First-principles data

When butanethiol adsorbed on Cu (111), bare (0.88 nm² surface unit cell) is calculated with transition-state theory on rev-vdW-DF2//r²SCAN+rVV10 (remark: this method missed its lab check on desorption), the Arrhenius activation energy for molecular desorption (250 °C) is 0.82 eV, the common logarithm of k_des in s⁻¹ for the molecularly adsorbed species leaving intact at 150 °C is 7.4, the common logarithm of k_des in s⁻¹ for the molecularly adsorbed species leaving intact at 250 °C is 9.3, the common logarithm of k_des in s⁻¹ for the molecularly adsorbed species leaving intact at 350 °C is 10.6 and the common logarithm of k_des in s⁻¹ for the molecularly adsorbed species leaving intact at 450 °C is 11.5.
We ran transition-state theory on r²SCAN+rVV10 on bis(ethylbenzene)molybdenum adsorbed on a full inhibitor layer of ethanol (bound by EtOH → C2H5O* + ½ H2; 6.7 per nm²) on W (110), bare (1.48 nm² surface unit cell) (remark: not checked against measurements; with estimated vibrations) and found that its Arrhenius activation energy for molecular desorption (250 °C) is 0.61 eV, its log₁₀ of the Arrhenius prefactor for desorption of the intact molecule, in s⁻¹, at 250 °C is 18.4, its common logarithm of k_des in s⁻¹ for the molecularly adsorbed species leaving intact at 150 °C is 11.1 and its common logarithm of k_des in s⁻¹ for the molecularly adsorbed species leaving intact at 250 °C is 12.5.
We ran transition-state theory on optB88-vdW//r²SCAN+rVV10 on tetrakis(ethylmethylamido)hafnium adsorbed on Ru (0001), bare (1.01 nm² surface unit cell) (remark: not checked against measurements; crowded by its periodic images) and found that its Arrhenius activation energy for molecular desorption (250 °C) is 3.11 eV, its common logarithm of k_des in s⁻¹ for the molecularly adsorbed species leaving intact at 150 °C is -13.3, its common logarithm of k_des in s⁻¹ for the molecularly adsorbed species leaving intact at 250 °C is -6.2, its common logarithm of k_des in s⁻¹ for the molecularly adsorbed species leaving intact at 350 °C is -1.4 and its common logarithm of k_des in s⁻¹ for the molecularly adsorbed species leaving intact at 450 °C is 2.1.
We ran transition-state theory on rev-vdW-DF2//r²SCAN+rVV10 on HfCl4 adsorbed on a full inhibitor layer of butylphosphonic acid (bound by BuPO3H2 + OH* → PC4H10O3* + H2O; 0.7 per nm²) on methyl-functionalized amorphous SiO2 (model of SiOCH) with 2.8 Si-CH3/nm² and 1.4 OH/nm² (1.45 nm² surface unit cell) (remark: not checked against measurements; one patch of a glass that a learned potential made; the slab may have a lower form; with estimated vibrations) and found that its Arrhenius activation energy for molecular desorption (250 °C) is 1.45 eV, its common logarithm of k_des in s⁻¹ for the molecularly adsorbed species leaving intact at 150 °C is 0.2, its common logarithm of k_des in s⁻¹ for the molecularly adsorbed species leaving intact at 250 °C is 3.5 and its common logarithm of k_des in s⁻¹ for the molecularly adsorbed species leaving intact at 350 °C is 5.7.
We ran transition-state theory on r²SCAN+rVV10 on MoCl5 adsorbed on a full inhibitor layer of (dimethylamino)trimethylsilane (bound by SiMe3(NMe2) → SiC5H14N* + ½ H2; 1.8 per nm²), less one molecule per cell, on bare Pt(111) (1.67 nm² cell) (remark: not checked against measurements; with estimated vibrations) and found that its Arrhenius activation energy for molecular desorption (400 °C) is 3.63 eV, its log₁₀ of the Arrhenius prefactor for desorption of the intact molecule, in s⁻¹, at 400 °C is 18.2, its common logarithm of k_des in s⁻¹ for the molecularly adsorbed species leaving intact at 250 °C is -16.8, its common logarithm of k_des in s⁻¹ for the molecularly adsorbed species leaving intact at 400 °C is -9.0 and its common logarithm of k_des in s⁻¹ for the molecularly adsorbed species leaving intact at 550 °C is -4.1.
We ran transition-state theory on r²SCAN+rVV10 on MoCl5 adsorbed on a full inhibitor layer of butylphosphonic acid (bound by BuPO3H2 + OH* → PC4H10O3* + H2O; 3.3 per nm²), less one molecule per cell, on a-HfO2 with an OH site density of 6.7 sites/nm² (1.19 nm² surface unit cell) (remark: not checked against measurements; one patch of a glass that a learned potential made; with estimated vibrations) and found that its Arrhenius activation energy for molecular desorption (400 °C) is 1.37 eV, its log₁₀ of the Arrhenius prefactor for desorption of the intact molecule, in s⁻¹, at 400 °C is 19.1, its common logarithm of k_des in s⁻¹ for the molecularly adsorbed species leaving intact at 250 °C is 5.8, its common logarithm of k_des in s⁻¹ for the molecularly adsorbed species leaving intact at 400 °C is 8.8 and its common logarithm of k_des in s⁻¹ for the molecularly adsorbed species leaving intact at 550 °C is 10.6.
We ran transition-state theory on r²SCAN+rVV10 on tricarbonyl(trimethylenemethane)ruthenium adsorbed on a full inhibitor layer of 3-hexyne (bound by hexyne → C6H9* + ½ H2; 3.3 per nm²), less one molecule per cell, on Mo (110), bare (1.54 nm² surface unit cell) (remark: not checked against measurements; with estimated vibrations) and found that its Arrhenius activation energy for molecular desorption (250 °C) is 1.99 eV, its log₁₀ of the Arrhenius prefactor for desorption of the intact molecule, in s⁻¹, at 250 °C is 20.0, its common logarithm of k_des in s⁻¹ for the molecularly adsorbed species leaving intact at 150 °C is -3.7, its common logarithm of k_des in s⁻¹ for the molecularly adsorbed species leaving intact at 250 °C is 0.9 and its common logarithm of k_des in s⁻¹ for the molecularly adsorbed species leaving intact at 350 °C is 3.9.
When HfCl4 adsorbed on a full inhibitor layer of acetic acid (bound by AcOH + OH* → C2H3O2* + H2O; 3.9 per nm²), less one molecule per cell, on a-Ta2O5 with an OH site density of 4.7 sites/nm² (1.27 nm² surface unit cell) is calculated with transition-state theory on optB88-vdW//r²SCAN+rVV10 (remark: not checked against measurements; one patch of a glass that a learned potential made; the slab has a lower form; with estimated vibrations), the Arrhenius activation energy for molecular desorption (250 °C) is 1.99 eV, the common logarithm of k_des in s⁻¹ for the molecularly adsorbed species leaving intact at 150 °C is -6.2, the common logarithm of k_des in s⁻¹ for the molecularly adsorbed species leaving intact at 250 °C is -1.7 and the common logarithm of k_des in s⁻¹ for the molecularly adsorbed species leaving intact at 350 °C is 1.4.
We ran transition-state theory on r²SCAN+rVV10 on tetrakis(dimethylamido)hafnium adsorbed on a full inhibitor layer of acetic acid (bound by AcOH + OH* → C2H3O2* + H2O; 3.4 per nm²) on amorphous WO3, OH coverage 4.1 nm⁻² (native WOx model) (1.46 nm² surface unit cell) (remark: not checked against measurements; may be too low, as electrons probably enter the slab's coarsely sampled conduction band; one patch of a glass that a learned potential made; with estimated vibrations) and found that its Arrhenius activation energy for molecular desorption (250 °C) is 1.38 eV, its log₁₀ of the Arrhenius prefactor for desorption of the intact molecule, in s⁻¹, at 250 °C is 22.6, its common logarithm of k_des in s⁻¹ for the molecularly adsorbed species leaving intact at 150 °C is 6.2, its common logarithm of k_des in s⁻¹ for the molecularly adsorbed species leaving intact at 250 °C is 9.3 and its common logarithm of k_des in s⁻¹ for the molecularly adsorbed species leaving intact at 350 °C is 11.5.
When Mo(CO)6 adsorbed on a full inhibitor layer of benzotriazole (bound by benzotriazole + OH* → C6H4N3* + H2O; 3.6 per nm²) on a-Al2O3 with an OH site density of 7.2 sites/nm² (1.11 nm² surface unit cell) is calculated with transition-state theory on r²SCAN+rVV10 (remark: not checked against measurements; one patch of a glass that a learned potential made; the slab has a lower form; with estimated vibrations), the Arrhenius activation energy for molecular desorption (250 °C) is 0.49 eV, the log₁₀ of the Arrhenius prefactor for desorption of the intact molecule, in s⁻¹, at 250 °C is 16.4, the common logarithm of k_des in s⁻¹ for the molecularly adsorbed species leaving intact at 150 °C is 10.5, the common logarithm of k_des in s⁻¹ for the molecularly adsorbed species leaving intact at 250 °C is 11.7 and the common logarithm of k_des in s⁻¹ for the molecularly adsorbed species leaving intact at 350 °C is 12.4.
We ran transition-state theory on optB88-vdW//r²SCAN+rVV10 on MoO2Cl2 adsorbed on a full inhibitor layer of trichloro(propyl)silane (bound by Si(nPr)Cl3 + H* → SiC3H7Cl2* + HCl; 2.6 per nm²), less one molecule per cell, on amorphous Si3N4 with 4.3 NH2 and 4.3 NH per nm² (1.16 nm² cell) (remark: not checked against measurements; one patch of a glass that a learned potential made; the slab has a lower form; with estimated vibrations) and found that its Arrhenius activation energy for molecular desorption (400 °C) is 0.56 eV, its common logarithm of k_des in s⁻¹ for the molecularly adsorbed species leaving intact at 250 °C is 11.0, its common logarithm of k_des in s⁻¹ for the molecularly adsorbed species leaving intact at 400 °C is 12.2 and its common logarithm of k_des in s⁻¹ for the molecularly adsorbed species leaving intact at 550 °C is 13.0.
We ran transition-state theory on r²SCAN+rVV10 on H2O adsorbed on a full inhibitor layer of aniline (bound by aniline → C6H6N* + ½ H2; 2.0 per nm²) on Co (0001), bare (1.47 nm² surface unit cell) (remark: this method missed its lab check on layers' densities and losses; includes a rearrangement of the surface) and found that its Arrhenius activation energy for molecular desorption (250 °C) is 0.70 eV, its log₁₀ of the Arrhenius prefactor for desorption of the intact molecule, in s⁻¹, at 250 °C is 15.5, its common logarithm of k_des in s⁻¹ for the molecularly adsorbed species leaving intact at 150 °C is 7.1, its common logarithm of k_des in s⁻¹ for the molecularly adsorbed species leaving intact at 250 °C is 8.7, its common logarithm of k_des in s⁻¹ for the molecularly adsorbed species leaving intact at 350 °C is 9.8 and its common logarithm of k_des in s⁻¹ for the molecularly adsorbed species leaving intact at 450 °C is 10.5.
We ran transition-state theory on r²SCAN+rVV10 on tetrakis(dimethylamido)hafnium adsorbed on a full inhibitor layer of butanethiol (bound by BuSH → C4H9S* + H*; 5.1 per nm²), less one molecule per cell, on bare C54-phase TiSi2(001) (1.57 nm² surface unit cell) (remark: not checked against measurements; the slab has a lower form; with estimated vibrations) and found that its Arrhenius activation energy for molecular desorption (250 °C) is 0.69 eV, its log₁₀ of the Arrhenius prefactor for desorption of the intact molecule, in s⁻¹, at 250 °C is 19.1, its common logarithm of k_des in s⁻¹ for the molecularly adsorbed species leaving intact at 150 °C is 10.9 and its common logarithm of k_des in s⁻¹ for the molecularly adsorbed species leaving intact at 250 °C is 12.5.
When tetrakis(dimethylamido)molybdenum adsorbed on a full inhibitor layer of bis(dimethylamino)dimethylsilane (bound by SiMe2(NMe2)2 → SiC4H12N* + C2H6N*; 1.1 per nm²), less one molecule per cell, on bare TiN(100) (1.78 nm² cell) is calculated with transition-state theory on rev-vdW-DF2//r²SCAN+rVV10 (remark: not checked against measurements; with estimated vibrations), the Arrhenius activation energy for molecular desorption (250 °C) is 2.55 eV, the common logarithm of k_des in s⁻¹ for the molecularly adsorbed species leaving intact at 150 °C is -6.6, the common logarithm of k_des in s⁻¹ for the molecularly adsorbed species leaving intact at 250 °C is -0.8 and the common logarithm of k_des in s⁻¹ for the molecularly adsorbed species leaving intact at 350 °C is 3.1.
When tetrakis(dimethylamido)hafnium adsorbed on a full inhibitor layer of butanethiol (bound by BuSH + OH* → C4H9S* + H2O; 4.1 per nm²), less one molecule per cell, on model native oxide of Mo: a-MoO3, 4.1 OH nm⁻² (1.46 nm² surface unit cell) is calculated with transition-state theory on rev-vdW-DF2//r²SCAN+rVV10 (remark: not checked against measurements; one patch of a glass that a learned potential made; with estimated vibrations), the Arrhenius activation energy for molecular desorption (250 °C) is 0.76 eV, the common logarithm of k_des in s⁻¹ for the molecularly adsorbed species leaving intact at 150 °C is 10.0, the common logarithm of k_des in s⁻¹ for the molecularly adsorbed species leaving intact at 250 °C is 11.8 and the common logarithm of k_des in s⁻¹ for the molecularly adsorbed species leaving intact at 350 °C is 12.9.
When pyridine adsorbed on a-TiO2 with an OH site density of 4.1 sites/nm² (1.46 nm² surface unit cell) is calculated with transition-state theory on HSE06-D3(BJ)//r²SCAN+rVV10 (remark: not checked against measurements; one patch of a glass that a learned potential made), the Arrhenius activation energy for molecular desorption (250 °C) is 1.30 eV, the common logarithm of k_des in s⁻¹ for the molecularly adsorbed species leaving intact at 150 °C is 1.6, the common logarithm of k_des in s⁻¹ for the molecularly adsorbed species leaving intact at 250 °C is 4.6, the common logarithm of k_des in s⁻¹ for the molecularly adsorbed species leaving intact at 350 °C is 6.6 and the common logarithm of k_des in s⁻¹ for the molecularly adsorbed species leaving intact at 450 °C is 8.0.
We ran transition-state theory on rev-vdW-DF2//r²SCAN+rVV10 on (dimethylamino)trimethylsilane adsorbed on hydroxylated m-ZrO2(-111) with 4.5 bridging OH/nm² (1.33 nm² surface unit cell) (remark: not checked against measurements; includes a rearrangement of the surface) and found that its Arrhenius activation energy for molecular desorption (250 °C) is 0.79 eV, its common logarithm of k_des in s⁻¹ for the molecularly adsorbed species leaving intact at 150 °C is 9.6, its common logarithm of k_des in s⁻¹ for the molecularly adsorbed species leaving intact at 250 °C is 11.5 and its common logarithm of k_des in s⁻¹ for the molecularly adsorbed species leaving intact at 350 °C is 12.7.
When GeH4 adsorbed on bare (100)-oriented Ge surface reconstructed into a p(2×2) pattern of tilted dimers (1.28 nm² surface unit cell) is calculated with transition-state theory on HSE06-D3(BJ)//r²SCAN+rVV10 (remark: not checked against measurements), the Arrhenius activation energy for molecular desorption (250 °C) is 0.42 eV, the common logarithm of k_des in s⁻¹ for the molecularly adsorbed species leaving intact at 150 °C is 9.5, the common logarithm of k_des in s⁻¹ for the molecularly adsorbed species leaving intact at 250 °C is 10.5, the common logarithm of k_des in s⁻¹ for the molecularly adsorbed species leaving intact at 350 °C is 11.1 and the common logarithm of k_des in s⁻¹ for the molecularly adsorbed species leaving intact at 450 °C is 11.6.
When HfI4 adsorbed on Cu2O(100) with 5.6 bridging OH/nm² (model of native copper oxide) (1.43 nm² surface unit cell) is calculated with transition-state theory on r²SCAN+rVV10 (remark: not checked against measurements; includes a rearrangement of the surface), the Arrhenius activation energy for molecular desorption (250 °C) is 1.93 eV, the log₁₀ of the Arrhenius prefactor for desorption of the intact molecule, in s⁻¹, at 250 °C is 17.9, the common logarithm of k_des in s⁻¹ for the molecularly adsorbed species leaving intact at 150 °C is -5.2, the common logarithm of k_des in s⁻¹ for the molecularly adsorbed species leaving intact at 250 °C is -0.7, the common logarithm of k_des in s⁻¹ for the molecularly adsorbed species leaving intact at 350 °C is 2.2 and the common logarithm of k_des in s⁻¹ for the molecularly adsorbed species leaving intact at 450 °C is 4.4.
When HfCl4 adsorbed on Ta (110), bare (1.23 nm² surface unit cell) is calculated with transition-state theory on r²SCAN+rVV10, the Arrhenius activation energy for molecular desorption (250 °C) is 3.16 eV, the log₁₀ of the Arrhenius prefactor for desorption of the intact molecule, in s⁻¹, at 250 °C is 17.4, the common logarithm of k_des in s⁻¹ for the molecularly adsorbed species leaving intact at 150 °C is -20.3, the common logarithm of k_des in s⁻¹ for the molecularly adsorbed species leaving intact at 250 °C is -13.1, the common logarithm of k_des in s⁻¹ for the molecularly adsorbed species leaving intact at 350 °C is -8.2 and the common logarithm of k_des in s⁻¹ for the molecularly adsorbed species leaving intact at 450 °C is -4.7.